DFT results

HSE06 gives ordered In₀.₄Al₀.₆As in Imm2, No. 44 a calculated smallest direct gap of 1.749 eV.